Calculated properties

the reaction RuOF4* + Zn* → RuOF3* + ZnF* on Ru(0001) by r2SCAN+rVV10//rev-vdW-DF2 (remark: this method puts whole depositions too far uphill) => ΔE of reaction with adsorbates at infinite separation -0.54 eV
amorphous Si3N4 with surface densities of 4.3 NH2 and 4.3 NH per nm², reaction N-H* + HfCp(NMe2)3 → N-Hf(C5H5)(NMe2)2* + HNMe2 (HfCp(NMe2)3 = (cyclopentadienyl)tris(dimethylamido)hafnium) at a full inhibitor layer of butylamine (bound by BuNH2 → C4H11N*; 1.7 per nm²), 1.16 nm² periodic slab model by r2SCAN+rVV10 (remark: not checked against measurements; its edge-sharing tetrahedra may be unusually reactive; one patch of a glass that a learned potential made; the separated products may be too high; the slab has a lower form) => reaction energy including product desorption, relative to the separated reactants -0.59 eV
CCCHCHCC* dissociation into CCHCHCC* and C* on Mo(321) by r2SCAN+rVV10//rev-vdW-DF2 (remark: not checked against measurements) => ΔE of reaction with adsorbates at infinite separation -0.28 eV
amorphous SiO2 surface bearing 4.1 OH groups per nm², reaction Mo(CO)6 → Mo(CO)5* + CO at a full inhibitor layer of HCOOH (bound by HCOOH + OH* → CHO2* + H2O; 4.1 per nm²), 1.45 nm² periodic slab model by HSE06-D3(BJ)//r2SCAN+rVV10 (remark: not checked against measurements; one patch of a glass that a learned potential made; the slab has a lower form) => E(adsorbed products) − E(separated reactants) 0.57 eV
the reaction MoO(NH3)Cl4* → MoOCl4* + NH3* on Mo/N-terminated β-Mo2N(001) by optB88-vdW//rev-vdW-DF2 (remark: this method puts whole depositions too far uphill; the program warned about an electronic state) => ΔE of reaction with adsorbates at infinite separation -1.37 eV
cyclo[C(CH2)CHCHCHCH]* → cyclo[C(CH)CHCHCHCH]* + H* on Ir(211) by optB88-vdW//rev-vdW-DF2 (remark: not checked against measurements) => ΔE of reaction with adsorbates at infinite separation 0.23 eV
surface reaction CF3C(O)2CHC(O)CF(O)O_ads → CF3C(O)2CHC(O)CFO_ads + O_ads on single-crystal Cu(111) by optB88-vdW//rev-vdW-DF2 (remark: not checked against measurements) => ΔE of reaction with adsorbates at infinite separation -0.67 eV
dimerized Si(100)-(2×1) surface saturated with one H atom per dimer atom, reaction Si-H* + Ru(PhEt)(Et-chd) → Si-Ru(Et-chd)(PhEt·H)* (Ru(PhEt)(Et-chd) = (1-ethyl-1,4-cyclohexadiene)(ethylbenzene)ruthenium), 1.18 nm² periodic slab model by HSE06-D3(BJ)//r2SCAN+rVV10 (remark: not checked against measurements; the path runs on past a lower product) => E(adsorbed products) − E(separated reactants) -0.12 eV
amorphous MoO3 slab with a surface OH density of 4.1 per nm², modeling the native oxide on molybdenum, reaction O-H* + HfCl4 → O-HfCl3* + HCl at a full inhibitor layer of (dimethylamino)trimethylsilane (bound by SiMe3(NMe2) + H* → SiC3H9* + C2H7N; 2.7 per nm²), less one molecule per cell,, 1.46 nm² periodic slab model by r2SCAN+rVV10 (remark: not checked against measurements; a surface atom is drawn up, over an unknown barrier; one patch of a glass that a learned potential made) => E(adsorbed products) − E(separated reactants) -0.55 eV, reaction energy including product desorption, relative to the separated reactants -0.21 eV
surface reaction Ni(CH3NC(CH3)NCH2)_ads → Ni_ads + CH3NC(CH3)NCH2_ads on Ni(111) by RPBE//rev-vdW-DF2 (remark: this method puts whole depositions too far uphill) => ΔE of reaction with adsorbates at infinite separation 0.38 eV